First-principles data

formula	space group	case	functional	remark	result
layer of atomic O on the Si-terminated tetragonal WSi2(112) surface	-	9.7 oxygen atoms per square nanometer	rev-vdW-DF2	this method missed its lab check on pure metals; the layer reconstructs the surface, and other reconstructions may be lower	mean adsorption energy per O atom (O taken from gaseous H2O minus H2, negative if exothermic) -1.33 eV
amorphous-phase InGaZnO4	-	Zn atom (bonded to 4 O; to 5 O without the defect; 2.41 Å from the defect) at an O vacancy holding one H (charge +1; as H on metal; the missing O was bonded to 1 In, 1 Ga and 2 Zn; nearest metals Ga at 2.0 Å, Zn at 2.2 Å, Zn at 2.4 Å, In at 3.0 Å and Ga at 3.1 Å)	LAK on r2SCAN geometries	such values missed their lab check; a learned potential made the glass	quadrupole coupling C_Q of ⁶⁷Zn 28.5 MHz
layered hexagonal (held flat) AlN with Ge on 18.8% of the cation sites and compensating vacancies on 6.25% of the cation sites	-	stress-free, one quasi-random Al36Ge9N48 cell	HSE06 on r2SCAN+rVV10 geometries	not checked against measurements	highest filled level relative to the wurtzite phase's (aligned at the anions) 0.11 eV; lowest empty level relative to the wurtzite phase's (aligned at the anions) -0.15 eV
germanium-doped wurtzite Al0.67Sc0.33N (6.25% of the cation sites) with 2.08% compensating cation vacancies	-	zero external stress, single Al28Sc16Ge3N48 SQS cell, lowest-lying free (unconstrained) switching path found, 48-f.u. cell	DFT-r2SCAN	not checked against measurements	switching barrier 63.7 meV per formula unit
reaction SiF3-OSiH3 + HF + H3PO4 (aq, Si-O cleavage, SiO2 cluster model)	-	microsolvated by 3 additional H2O, c(preassociated etchant) = 1 mol/L, associative path	B3LYP-D4/C-PCM	this method missed its lab check	Gibbs energy rise at 25 °C (between the two points that set ωB97M-V's barrier) 33.7 kJ/mol
amorphous Ga2O3	-	Ga atom (bonded to 4 O; to 5 O without the defect; 2.07 Å from the defect) at an O vacancy (charge +2; the missing O was bonded to 3 Ga; nearest metals Ga at 2.1 Å, Ga at 2.4 Å, Ga at 3.0 Å, Ga at 3.2 Å and Ga at 3.5 Å)	HSE06 on r2SCAN geometries	such values missed their lab check; a learned potential made the glass; the structure isn't a minimum in HSE06; includes a lasting rearrangement of the glass	quadrupole coupling C_Q of ⁷¹Ga 25.6 MHz
amorphous HfO2 with 6.7 OH/nm²	-	reaction O-H* + Hf(NMe2)4 → O-Hf(NMe2)3* + HNMe2 (Hf(NMe2)4 = tetrakis(dimethylamido)hafnium) at a full inhibitor layer of bis(dimethylamino)dimethylsilane (bound by SiMe2(NMe2)2 + H* → SiC4H12N* + C2H7N; 1.7 per nm²), 1.19 nm² supercell, gas pressure 10 Pa	transition-state theory on ωB97M-V//r2SCAN+rVV10	not checked against measurements; from a constrained structure, not a true saddle; includes a rearrangement of the surface; one patch of a glass that a learned potential made; the top may be a constrained point on the way into the layer; with estimated vibrations	Arrhenius activation energy of the reaction from the adsorbed state (250 °C) 1.00 eV; log10 of the rate constant of the reaction from the adsorbed state in s⁻¹ (250 °C) -2.1; log10 of the reverse rate constant in s⁻¹ (250 °C) -0.5; log10 of the reaction probability per collision (250 °C) -12.2
Sb_W in a-WN	-	unweighted average over sites	PBEsol on r2SCAN geometries	not checked against measurements; a learned potential made the glass; some hops differ from the host atom's; only 1 site gave a value; sites were chosen for an easy hop of the host's atom	binding energy to a neighbouring W vacancy (positive if they attract) 0.25 eV; activation energy of the vacancy hop relative to W's own (barrier difference less binding) -1.55 eV
excess nitrogen atom in a-TaN	-	saddle point that sets the percolation threshold energy in one cell, nearby Ta at 1.93, 1.97 and 1.98 Å, not ZPE-corrected	DFT-r2SCAN	not checked against measurements; exchange with the host's own atoms wasn't searched, and may be easier; for H in metallic glasses such barriers are mostly above the measured ones; a learned potential made the glass	activation energy of permeation (per atom, from N2 gas) 1.22 eV; activation energy of diffusion 3.28 eV
osmium–gold neutral-atom pair in isolation	-	lowest-lying state found, measured from the free-atom dissociation limit	scalar-relativistic ωB97M-V	not checked against measurements; lacks spin-orbit coupling, which matters here	interaction energy (1.2 Å apart) 126.1 eV; interaction energy (1.3 Å apart) 79.92 eV; interaction energy (1.4 Å apart) 50.99 eV; interaction energy (1.5 Å apart) 32.60 eV; interaction energy (1.6 Å apart) 20.56 eV; interaction energy (1.8 Å apart) 7.507 eV
Al3Ta	I4/mmm	(110) surface, outer planes as cut: Al2/AlTa/Al2/AlTa at depths of 0.0/1.4/2.7/4.1 Å, axes: 3.8 × 3.8 × 8.6 Å	r2SCAN+rVV10//rev-vdW-DF2	not checked against measurements	surface energy (at mid-range chemical potentials) 1.55 J/m2
cubic Mo	No. 229	off-center C on Mo's site	PBEsol + defect scattering theory	-	residual resistivity in the dilute limit 7.20 μΩ cm per at.%
a-Ga-Zn-O (cation ratio Ga:Zn = 1:2)	-	Ga atom (bonded to 4 O at 1.81 to 1.88 Å) (the higher in coupling of 2 such), defect-free, melt-quenched sample 1	DFT-r2SCAN	such values missed their lab check; a learned potential made the glass	quadrupole coupling C_Q of ⁷¹Ga 15.5 MHz; field-gradient asymmetry η 0.72
a-In–Ga–Zn–O with cation ratio In:Ga:Zn = 1:3:2	-	O atom (bonded to 2 Ga and 1 Zn at 1.83 to 2.03 Å) (the higher in coupling of 2 such), defect-free, melt-quenched sample 1	HSE06 on r2SCAN geometries	such values missed their lab check; a learned potential made the glass	quadrupole coupling C_Q of ¹⁷O 5.46 MHz
amorphous SiO2 with 4.1 OH per nm²	-	C atom (in a molecule with no bond to the surface; bonded to 3 C and Ru; one of 3 alike) of intact adsorbed (2,4-dimethylpentadienyl)(ethylcyclopentadienyl)ruthenium, coverage 0.69 per nm²	HSE06 ΔSCF on r2SCAN+rVV10 geometries	its lab check passed, but had no case like this; one small patch, and a learned potential made the glass; the surface is metastable, as it has a lower form	core-level C 1s binding energy (from the vacuum level of the adsorbate-free surface, calibrated to one measured line) 290.51 eV
amorphous In-Ga-Zn oxide (In:Ga:Zn = 2:1:2)	-	O atom (bonded to 2 In and 2 Zn; 2.63 Å from the defect) at an O vacancy holding one H (charge -1; as H on metal; the missing O was bonded to 3 In and 1 Ga; nearest metals Ga at 1.6 Å, In at 2.2 Å, In at 2.4 Å, In at 2.5 Å and Ga at 3.4 Å)	DFT-r2SCAN	such values missed their lab check; a learned potential made the glass; it may ionize in a larger cell; metals trap two of the electrons, and in HSE06 such forms are almost never as stable as charge +1; includes a lasting rearrangement of the glass	quadrupole coupling C_Q of ¹⁷O -1.73 MHz; field-gradient asymmetry η 0.48
hexagonal La2O3	No. 164	Al-on-La substitution (AlLa), charge -1, spin 1/2, about Cs symmetry, nucleus: La with 7 O at 2.37 to 2.83 Å, 3.9 Å from the atom with the most spin	DD-PBE0 on HSE06 geometries	hardly checked against measurements for such a metal; the cell is far too small for this state; the orbital term is left out, and may be large; the isotropic part lacks core polarization	isotropic ¹³⁹La hyperfine coupling a -10.3 MHz; axial ¹³⁹La hyperfine coupling b (A∥ = a + 2b) 3.46 MHz
Zn/Nb co-substituted wurtzite GaN with cation-site fractions of 25% Zn and 12.5% Nb	-	stress-free, single Ga30Zn12Nb6N48 special quasirandom structure, collective polarization reversal through the hexagonal-BN-like intermediate	r2SCAN+rVV10	not checked against measurements	switching barrier 277.0 meV per formula unit; energy of the reversed state relative to the start, with the dopants left in place -2.6 meV per formula unit; spontaneous polarization (half the charge switched along c) 128.6 μC/cm²
isolated ZnO(10-10) slab of 8 cation planes built from the P6_3mc wurtzite phase	-	before adsorption	one-shot HSE06 on r2SCAN+rVV10 orbitals and geometries	not checked against measurements	surface energy (mean of both faces) 1.01 J/m2; energy relative to the bulk wurtzite (P63mc) phase 132.0 meV per cation
bare TiN(100) slab	-	reaction MoO2Br2 → MoO2Br* + Br* at a full inhibitor layer of acetylacetone (enol) (bound by Hacac → C5H7O2* + ½ H2; 3.4 per nm²), less one molecule per cell,, slab cell with a surface area of 1.78 nm²	rev-vdW-DF2//r2SCAN+rVV10	not checked against measurements	reaction energy (from the separated reactants to the adsorbed products) -3.92 eV
gaseous GeCl3(OEt)	-	-	PBE0-D3(BJ)	-	shortest Ge-Cl distance (centre to ligand) 2.106 Å; longest Ge-Cl distance (centre to ligand) 2.125 Å; Ge-O distance (centre to ligand) 1.736 Å; intrinsic atomic orbital charge on the central Ge 1.20 e; Bader charge on the central Ge 2.12 e
cesium–rhenium neutral-atom pair in isolation	-	lowest-lying state found, measured from the free-atom dissociation limit	scalar-relativistic MP2	not checked against measurements; lacks spin-orbit coupling, which matters here; less sure, as one determinant describes the pair poorly	interaction energy (2 Å apart) 5.059 eV; interaction energy (2.2 Å apart) 2.629 eV; interaction energy (2.8 Å apart) 0.614 eV; interaction energy (3 Å apart) 0.594 eV
gaseous InMeI⁻	-	singlet, anion of: iodo(methyl)indium	ωB97X-D3(BJ)	-	Hirshfeld charge on the In atom -0.07 e; Hirshfeld charge on the methyl ligand -0.40 e; Hirshfeld charge on the I atom -0.53 e
the gas-phase ligand exchange Ni(CH2CHCH2)Cp + BH3 → NiHCp + BH2CH2CHCH2	-	-	collision-limit rate theory on PBE0-D3(BJ)//ωB97X-D3(BJ)	not checked against measurements; no saddle was found, and the real rate may be far lower; needs a change of spin, so may be far slower	log10 of an upper bound on the rate constant in cm³ molecule⁻¹ s⁻¹ (100 °C, triplet path, high-pressure limit) -15.7; log10 of an upper bound on the rate constant in cm³ molecule⁻¹ s⁻¹ (200 °C, triplet path, high-pressure limit) -13.6; log10 of an upper bound on the rate constant in cm³ molecule⁻¹ s⁻¹ (300 °C, triplet path, high-pressure limit) -12.3; log10 of an upper bound on the rate constant in cm³ molecule⁻¹ s⁻¹ (400 °C, triplet path, high-pressure limit) -11.3
c-BN	-	Ta interstitial (Ta_i), optimal growth conditions for doping, Ta at -0.92 eV on a chemical-potential scale where the pure element is 0	r2SCAN with HSE06 band edges	a lower state may be missing; not converged with the cell's size; not checked against measurements	formation energy with Fermi level at valence band top (charge +1) 17.43 eV; formation energy with Fermi level at valence band top (charge 0) 21.85 eV; formation energy with Fermi level at valence band top (charge -1) 26.00 eV; formation energy with Fermi level in mid gap 20.32 eV
sodium–nickel neutral-atom pair in isolation	-	pair potential normalized to the Coulomb repulsion of the bare nuclei, lowest electronic state obtained	scalar-relativistic r2SCAN	not checked against measurements	screening function (0.15 Å apart) 0.352; screening function (0.2 Å apart) 0.268; screening function (0.25 Å apart) 0.212; screening function (0.3 Å apart) 0.170; screening function (0.35 Å apart) 0.133; screening function (0.4 Å apart) 0.105
polar orthorhombic (Pca21) ZrO2 with Zn on 3.12% of the cation sites and Mo on 3.12% of the cation sites	-	stress-free, one quasi-random Zr30ZnMoO64 cell	DFT-r2SCAN	not checked against measurements	calculated band gap (counting any defect levels) 2.15 eV
wurtzite GaN	P63mc	Si on N's site, net spin 2 μB at charge +1 and 1 μB at charge 0	DFT-r2SCAN	one charge is never the lowest (negative U); the same atoms are lower as another defect; such values missed their lab check	emission width at 0 K (electron capture at charge +1) 0.37 eV
NO-covered Al/Ir-terminated IrAl(110)	-	lateral cell area: 1.02 nm²	optB88-vdW//rev-vdW-DF2	not checked against measurements	mean adsorption energy per adsorbate (negative if bound) (1.0 per nm²) -1.91 eV; mean adsorption energy per adsorbate (negative if bound) (3.9 per nm²) -1.79 eV; mean adsorption energy per adsorbate (negative if bound) (5.9 per nm²) -1.72 eV; mean adsorption energy per adsorbate (negative if bound) (7.8 per nm²) -1.68 eV; mean adsorption energy per adsorbate (negative if bound) (9.8 per nm²) -1.50 eV; mean adsorption energy per adsorbate (negative if bound) (11.7 per nm²) -1.41 eV
4H-SiC	No. 186	Ru-on-Si substitution (RuSi), at the 2b Wyckoff position with 4 C nearest neighbours, average distance 1.89 Å	DFT-r2SCAN	the spin is unsure	unpaired electrons (charge +2) 2; unpaired electrons (charge +1) 1; unpaired electrons (charge 0) 0.0; unpaired electrons (charge -1) 1; local moment on the Ru atom (charge +2, in its PAW sphere) 1.17 μB; local moment on the Ru atom (charge +1, in its PAW sphere) 0.68 μB
dangling bond on a Si atom bound to one O and two other Si atoms in the vicinity of the interface of HfO2-capped nitrided SiO2 on Si(001)	-	0.4 Å into the Si from interface 4, the lower (001) face of Si against SiO2, total charge 0, reaction: Si• + H2 → Si-H + H	LC-ωPBE	one path at one site in one model; the released atom ends up bonded, not free; more than one step, with one saddle converged; the same calculation in HSE06 missed its lab check	forward barrier 0.92 eV
a-In-Ga-O (cation ratio In:Ga = 2:1)	-	O atom (bonded to 4 In; 3.17 Å from the defect) at an O vacancy (charge +2; the missing O was bonded to 3 In and 1 Ga; nearest metals In at 2.1 Å, Ga at 2.1 Å, In at 2.4 Å, In at 2.7 Å and Ga at 3.1 Å)	DFT-r2SCAN	not checked against measurements; a learned potential made the glass; without the cell's charged background, about 0.2 eV higher per unit of positive charge; with the core hole its sign may differ	initial-state O 1s binding-energy shift (relative to its element's mean in the defect-free film) 0.41 eV; initial-state O 1s binding-energy shift (relative to the same atom without the defect) 0.28 eV